## Cd2SSe [P4/nmm], (100) surface, 6.0 Å film
r2SCAN results
specific surface energy: 0.8 J/m2

## WMo [P21/m], (001) surface, 5.1 Å film
PBEsol results
specific surface energy: 3.6 J/m2

## ZrSnSe4 [P2/m]
r2SCAN results
remark: doubtful: it includes the strain energy of another functional's geometry
heat of formation: -0.9 eV atom⁻¹

## MgZnO2 [Cm], Al-for-Mg substitution (AlMg) (site 1 of 2), 1 of 9 replaced
r2SCAN results
substitution energy E_sub: 0.1 eV

## moganite (SiO2), (001) facet, film thickness 10.3 Å
TPSS results
E_vac − E_VBM: 6.7 eV
experiment: SiO2 (amorphous): ionisation energy 9.4 eV

## Cd3ZnSe2Te2 [Cm]
PET-OMat-S (machine-learned potential) results
frequency of the lowest Γ-point optical mode (negative values denote imaginary frequencies): 30.65 cm⁻¹

## LiPt6Pd [P4/mmm], neutral vacant Li site (VLi), 32-atom supercell
PBE results
DOS within ~0.4 eV of EF: 1.107 states/eV per atom

## Nb6CN2 [P312]
PBEsol results
heat of formation: -0.9 eV atom⁻¹